First-principles data

Th2Te3 (space group I4/mmm); rev-vdW-DF2; average volume per atom 30.0 Å^3/atom
Rb$_{2}$LiAlF$_{6}$ (space group Fm$\bar{3}$m); DFT-r2SCAN; total magnetic moment per atom 0.00 μB per atom
SrO (space group P63/mmc); DFT-r2SCAN; ρ$_{calc}$ 5.02 g/cm3; E$_{hull}$ (compound itself excluded from the hull) 25 meV per atom; cohesive energy (E$_{coh}$) 5.27 eV per atom [measured: SrO (Fm-3m): cohesive energy 240 kcal/mol, or 5.2 eV per atom; SrO (rock-salt, Fm-3m): density 5.1 g/cm³]
Nd$_{2}$ThPt$_{2}$ (space group C2/m), H$_{i}$; DFT-r2SCAN (remark: 4f moments left out); binding energy of a single interstitial H atom 1.01 eV; relaxation volume Ω$_{rel}$ of an interstitial hydrogen atom 1.9 Å3; change in the cell's net magnetic moment due to a single hydrogen interstitial -0.73 Bohr magnetons
ZnBeGe$_{2}$N$_{4}$ (space group Pc), Ga$_{Ge}$; the study of a defect (r2SCAN, against HSE06's band edges, with one trapped carrier's self-interaction removed); E$_{form}$ (mid-gap Fermi level, growth conditions favoring the defect) 0.75 eV
Mg$_{7}$Pt$_{23}$Au$_{4}$ (space group Cmmm); DFT-r2SCAN; total magnetic moment per atom 0.00 μB per atom
(101)-oriented TiNbAl$_{2}$ surface (space group I4/mmm); DFT-r2SCAN; vacuum work function 3.82 eV
GeAs$_{2}$Te$_{4}$ (space group R3m); DFT-HSE06; computed bandgap energy 0.00 eV